Simulation summary

When Cl_Se (site 1 of 2) in Y₄ZnSe₃ [I4/mmm] (1 in 12) is calculated with r²SCAN, the density of states within about 0.4 eV of the Fermi energy is 0.411 states/eV per atom.

When Cs₂PdCuCl₆ [I4/mmm] is calculated with HSE, the density of states within about 0.4 eV of the Fermi energy is 0.204 states/eV per atom.

We ran HSE on Fe_Co⁰ (next to 1 Co, 4 Fe and 7 Ni) in Fe₃Co₄Ni₅ [P2/m] (24-atom cell) and found that its density of states within about 0.4 eV of the Fermi energy is 0.320 states/eV per atom, its spin polarisation of the electronic states near the Fermi level is -36.98 %, its cell spin magnetic moment is 40.72 μB and its largest atomic spin magnetic moment is 3.280 μB.

When W_Mo (next to 6 Mo and 2 Ta) in TaMo₈ [I4/mmm] (1 in 24) is calculated with GGA-PBEsol, the density of states within about 0.4 eV of the Fermi energy is 0.582 states/eV per atom.

We ran r²SCAN on Be_Ni in L12 Ni₃Sn [Pm-3m] (1 in 24) and found that its density of states within about 0.4 eV of the Fermi energy is 0.531 states/eV per atom.

We ran HSE on O substituting for N in Zr3InN2 [P63/mmc] (1 in 12) and found that its density of states within about 0.4 eV of the Fermi energy is 0.350 states/eV per atom.

We ran r²SCAN on Nᵢ⁰ in HfCo₂NiSi₅ [P3m1] (36-atom cell) and found that its density of states within about 0.4 eV of the Fermi energy is 0.365 states/eV per atom.

When GdV₄Mn₃O₁₂ [Im-3] is calculated with r²SCAN, the density of states within about 0.4 eV of the Fermi energy is 0.350 states/eV per atom, the spin polarisation of the electronic states near the Fermi level is 99.75 % and the largest atomic spin magnetic moment is 6.797 μB.

When HfZr₂N [Cmc2₁] is calculated with HSE, the density of states within about 0.4 eV of the Fermi energy is 0.455 states/eV per atom.

When Y₂ScZn [P4mm] is calculated with HISS, the density of states within about 0.4 eV of the Fermi energy is 0.802 states/eV per atom.

We ran GGA-PBEsol on La₃Ag₂ [Fmmm] and found that its density of states within about 0.4 eV of the Fermi energy is 1.134 states/eV per atom, its modulus of rigidity (Hill average) is 18.87 GPa, its Hill-averaged Young's modulus is 49.26 GPa, its ν (Hill average) is 0.305, its isotropic aggregate VP is 2.969 km s⁻¹ and its transverse elastic wave velocity in the polycrystal is 1.572 km s⁻¹.

We ran HSE12s on In_Ga (2-fold site) in FeGa₅ [I4/mcm] (1 in 20) and found that its density of states within about 0.4 eV of the Fermi energy is 0.279 states/eV per atom.

When N_Si⁰ in Ti₅Si₃N [P6₃/mcm] (36-atom cell) is calculated with r²SCAN, the density of states within about 0.4 eV of the Fermi energy is 0.496 states/eV per atom.

When V_Se⁰ (site 7 of 9) in Ti₂Sn₃SSe₉ [P1] (30-atom cell) is calculated with rVV10, the density of states within about 0.4 eV of the Fermi energy is 0.290 states/eV per atom.

When Ag₂Te₂S [P-1] is calculated with LDA, the density of states within about 0.4 eV of the Fermi energy is 0.395 states/eV per atom.

We ran optPBE-vdW on Oᵢ⁰ in Co₉B₂Ge₄ [I-42m] (30-atom cell) and found that its density of states within about 0.4 eV of the Fermi energy is 0.918 states/eV per atom, its spin polarisation of the electronic states near the Fermi level is -13.05 %, its cell spin magnetic moment is 4.773 μB and its largest atomic spin magnetic moment is 0.578 μB.

When Cd_Nb in A15 triniobium tin (1 in 24) is calculated with HSE, the density of states within about 0.4 eV of the Fermi energy is 0.698 states/eV per atom.

We ran SG4 on Ag_Y⁰ in YScAgCu [P4mm] (32-atom cell) and found that its density of states within about 0.4 eV of the Fermi energy is 0.803 states/eV per atom.

We ran HISS on v_V⁰ (next to 1 Ti and 13 V) in TiV₇ [R-3m] (32-atom cell) and found that its density of states within about 0.4 eV of the Fermi energy is 0.972 states/eV per atom.

We ran SG4 on LaIr₂Ga₂ [I4/mmm] and found that its density of states within about 0.4 eV of the Fermi energy is 0.464 states/eV per atom.

We ran GGA-PBEsol on Zr substituting for Hf (site 2 of 2) in Hf3TiN4 [Cmmm] (8.33% Zr) and found that its density of states within about 0.4 eV of the Fermi energy is 0.376 states/eV per atom.

We ran MS-PBEl on Ni_Ge (site 1 of 2) in Y₈Ge₅Te [I-4] (1 in 10) and found that its density of states within about 0.4 eV of the Fermi energy is 0.591 states/eV per atom.

When Al_Co in L21 Co₂FeSi (1 in 16) is calculated with HSEsol, the density of states within about 0.4 eV of the Fermi energy is 0.112 states/eV per atom, the spin polarisation of the electronic states near the Fermi level is 87.19 %, the cell spin magnetic moment is 48 μB and the largest atomic spin magnetic moment is 3.340 μB.

When V_Ag⁰ in Sc₄RuAg [P4/mmm] (24-atom cell) is calculated with HISS, the density of states within about 0.4 eV of the Fermi energy is 0.516 states/eV per atom.

We ran r²SCAN on Au_Zn in BaZnSn₂ [C2/c] (1 in 8) and found that its density of states within about 0.4 eV of the Fermi energy is 0.295 states/eV per atom.

When Al_In (4-fold site) in SrPt₂In₂ [P-1] (1 in 12) is calculated with r²SCAN, the density of states within about 0.4 eV of the Fermi energy is 0.452 states/eV per atom.

We ran r2SCAN+rVV10 on Ni_Pt in Ir₂Pt [Cmcm] (1 in 12) and found that its density of states within about 0.4 eV of the Fermi energy is 1.134 states/eV per atom.

We ran rev-vdW-DF2 on Pt9Pd2Sb [P4/mmm] and found that its density of states within about 0.4 eV of the Fermi energy is 1.208 states/eV per atom.

When Sc₈PdCu₂ [C2/m] is calculated with HSE, the density of states within about 0.4 eV of the Fermi energy is 0.609 states/eV per atom.

We ran GGA-PBEsol on Ag₉Cu₉Al₁₆In₂ [Cm] (far pair) and found that its density of states within about 0.4 eV of the Fermi energy is 0.307 states/eV per atom and its pair binding energy (negative = bound) is -0.158 eV.

When WRu2Pt [Cmcm] is calculated with r²SCAN, the density of states within about 0.4 eV of the Fermi energy is 0.496 states/eV per atom, the modulus of rigidity (Hill average) is 187.6 GPa, the Hill-averaged Young's modulus is 473.0 GPa, the ν (Hill average) is 0.261, the isotropic aggregate VP is 5.868 km s⁻¹ and the transverse elastic wave velocity in the polycrystal is 3.339 km s⁻¹.

We ran r2SCAN+SOC on Si-site vanadium in C54-titanium disilicide (1 in 24) and found that its density of states within about 0.4 eV of the Fermi energy is 0.419 states/eV per atom.